First-principles data

formula & space group & system & theory & remark & energy to exchange two nearby atoms [eV] \\
\hline
Cr$_{5}$ZrP$_{3}$ & P2$_{1}$/m & Cr–Zr exchange defect, charge: 0 & DFT (r2SCAN) & - & 2.01 \\
Heusler AlTaCo$_{2}$ & - & Al–Ta exchange defect, charge: 0 & DFT (r2SCAN) & - & 1.81 \\
Y5Mo2O12 & C2 & Mo and Y on each other's sites, charge: 0 & r2SCAN+U & - & 2.46 \\
AgCuAl2O4 & P-6m2 & Ag and Cu on each other's sites, charge: 0 & DFT (r2SCAN) & - & 0.32 \\
Ru$_{3}$Mo & P$\bar{6}$m2 & Mo–Ru exchange defect, charge: 0 & DFT (r2SCAN) & - & -0.90 \\
Mn3Al10 & P63/mmc & Al and Mn on each other's sites, charge: 0 & DFT (r2SCAN) & - & 1.06 \\
BiYO$_{4}$ & C2/c & Bi–Y exchange defect, charge: 0 & DFT (r2SCAN) & - & 1.32 \\
MoCr2MnAl2 & P4mm & Mn and Mo on each other's sites, charge: 0 & DFT (r2SCAN) & - & -0.51 \\
TiRhAs & Pnma & Rh and Ti on each other's sites, charge: 0 & DFT (r2SCAN) & - & 2.27 \\
clinopyroxene ZnSiO$_{3}$ & C2/c & Si–Zn exchange defect, charge: 0 & DFT (r2SCAN) & - & 2.21 \\
orthorhombic RuB$_{2}$ & - & B–Ru exchange defect, charge: 0 & DFT (r2SCAN) & ends as another defect, in which an exchanged atom lies far from the site that it was given & 5.33 \\
MgSiO3 & Pbca & Mg and Si on each other's sites, charge: 0 & DFT (r2SCAN) & - & 3.25 \\
Hf2Al3 & Fdd2 & Al and Hf on each other's sites, charge: 0 & DFT (r2SCAN) & - & 2.65 \\
Pt$_{2}$LaSi$_{2}$ & P4/nmm & Pt–Si exchange defect, charge: 0 & DFT (r2SCAN) & - & 1.42 \\
Ru$_{2}$CoZr$_{3}$ & P4/mmm & Co–Ru exchange defect, charge: 0 & DFT (r2SCAN) & - & 0.05 \\
Ni3Sn-type Rh$_{3}$Mo & - & Mo–Rh exchange defect, charge: 0 & DFT (r2SCAN) & - & 1.00 \\
MgBaF$_{4}$ & Cmc2$_{1}$ & Ba–Mg exchange defect, charge: 0 & DFT (r2SCAN) & ends as another defect, in which an exchanged atom lies far from the site that it was given & 2.74 \\
RuCo$_{8}$S$_{8}$ & Fm$\bar{3}$m & Co–Ru exchange defect, charge: 0 & DFT (r2SCAN) & - & 1.12 \\
Cd$_{5}$HgO$_{6}$ & C2/m & Cd–Hg exchange defect, charge: 0 & DFT (r2SCAN) & - & 0.00 \\
Ag$_{2}$Cu$_{5}$ & C2/m & Ag–Cu exchange defect, charge: 0 & DFT (r2SCAN) & - & 0.07 \\
AlMg$_{2}$AgTe$_{4}$ & I$\bar{4}$2m & Ag–Mg exchange defect, charge: 0 & r2SCAN+rVV10 & - & 0.32 \\
PdCaF$_{6}$ & R$\bar{3}$ & Ca–Pd exchange defect, charge: 0 & DFT (r2SCAN) & - & 4.08 \\
Gd2RuO6 & C2/c & Gd and Ru on each other's sites, charge: 0 & DFT (r2SCAN) & - & 2.65 \\
normal spinel Fe$_{2}$ZnO$_{4}$ & - & Fe–Zn exchange defect, charge: 0 & r2SCAN+U & - & 0.46 \\
Ir$_{3}$Co$_{5}$ & C2/c & Co–Ir exchange defect, charge: 0 & DFT (r2SCAN) & - & -0.08 \\
W2SeS3 & Pm & S and Se on each other's sites, charge: 0 & r2SCAN+rVV10 & - & -0.03 \\
InBiBa$_{2}$S$_{5}$ & Cmc2$_{1}$ & Bi–In exchange defect, charge: 0 & r2SCAN+rVV10 & - & 0.76 \\
A15 V$_{3}$Si & - & Si–V exchange defect, charge: 0 & DFT (r2SCAN) & - & 1.49 \\
Heusler GaVCo$_{2}$ & - & Ga–V exchange defect, charge: 0 & DFT (r2SCAN) & - & 1.39 \\
ZnCd$_{3}$S$_{4}$ & P$\bar{4}$3m & Cd–Zn exchange defect, charge: 0 & DFT (r2SCAN) & - & -0.01 \\
NiPd2Pt2 & I4/mmm & Pd and Pt on each other's sites, charge: 0 & DFT (r2SCAN) & - & 0.14 \\
pyrite-type IrO$_{2}$ & - & Ir–O exchange defect, charge: 0 & DFT (r2SCAN) & ends as another defect, in which an exchanged atom lies far from the site that it was given & 7.31 \\